First-principles data

hexagonal SrNiO3 [P63/mmc], +1.5% uniaxial strain along [1-100] | r2SCAN | strain energy per atom 1.357 meV/atom | σ (uniaxial, tension positive) 2.421 GPa
SrNb$_{2}$O$_{6}$ (strontium metaniobate) [P$\bar{3}$1m], biaxially strained by -1.6% in the (0001) plane | r2SCAN | strain energy per atom 7.582 meV/atom | average in-plane stress (tensile positive) -5.113 GPa
CaEuFe$_{4}$Si$_{4}$ [Cmmm], biaxially strained by -2% in the (010) plane | r2SCAN (remark: doubtful) | strain energy per atom 7.863 meV/atom | average in-plane stress (tensile positive) -4.199 GPa
L12 titanium trialuminide [Pm$\bar{3}$m], biaxially strained by +0.75% in the (001) plane | EAM (force field) | strain energy per atom 0.968 meV/atom | average in-plane stress (tensile positive) 1.219 GPa
Ga6AsP5 [C222], -1.6% uniaxial strain along [010] | PBEsol | strain energy per atom 1.605 meV/atom | σ (uniaxial, tension positive) -1.434 GPa
wurtzite indium antimonide, -1.2% uniaxial strain parallel to [0001] | SCAN | strain energy per atom 1.715 meV/atom | σ (uniaxial, tension positive) -1.076 GPa
MnFe$_{2}$Ni$_{8}$ [C2/m], +3.6% axial strain along [100] at fixed cross-section | MEAM (force field) | strain energy per atom 11.38 meV/atom | σ (uniaxial, tension positive) 8.502 GPa
In3Ga3PSb5 [Pm], +2.4% uniaxial strain along [001], other dimensions held | PET-MAD-S 1.6 (machine-learned potential) | strain energy per atom 4.984 meV/atom | σ (uniaxial, tension positive) 2.161 GPa